Simulation summary

| compound | case | theory | remark | isotropic ⁶⁹Ga hyperfine coupling [MHz] | principal ⁶⁹Ga hyperfine value (smallest in size) [MHz] | principal ⁶⁹Ga hyperfine value (middle in size) [MHz] | principal ⁶⁹Ga hyperfine value (largest in size) [MHz] |
|---|---|---|---|---|---|---|---|
| amorphous In-Ga oxide (In:Ga = 1:5) | Ga atom (neighbours O at 1.81, 1.86, 1.87 and 1.89 Å; nearest metal In at 2.92 Å; 3.98 Å from the defect) at an O vacancy (charge +1; the missing O was bonded to 1 In and 2 Ga; nearest metals Ga at 1.9 Å, In at 2.2 Å, Ga at 2.4 Å, Ga at 3.4 Å and Ga at 3.7 Å) | DFT (r2SCAN) | not checked against measurements; a learned potential made the glass; this method's Ga and In couplings were 30 to 70% too small in two measured radicals; the isotropic part lacks core polarization; this form is never the stable one in HSE06 | 71.1 | 68.3 | 69.2 | 75.7 |